Formula, Space group, Theory, Result
YMoN3, #11, r²SCAN, "rms displacement of N along the a axis at 298 K 0.085 angstrom; N rms displacement from equilibrium along b, ⟨u_b²⟩^(1/2), at 298 K 0.074 angstrom; rms vibrational amplitude of nitrogen in the c direction at 298 K 0.090 angstrom"
Hf5Ge4, #62, r²SCAN, "rms displacement of Hf along the a axis at 298 K 0.068 angstrom; Hf rms displacement from equilibrium along b, ⟨u_b²⟩^(1/2), at 298 K 0.065 angstrom; rms vibrational amplitude of hafnium in the c direction at 298 K 0.065 angstrom; rms displacement of Ge along the a axis at 298 K 0.071 angstrom; Ge rms displacement from equilibrium along b, ⟨u_b²⟩^(1/2), at 298 K 0.069 angstrom; rms vibrational amplitude of germanium in the c direction at 298 K 0.069 angstrom"